At the vdW-DF3-opt1 level, MgHg$_{3}$Se$_{2}$Te$_{2}$ [Cmm2] shows an atomic volume of 31.5 A^3/atom.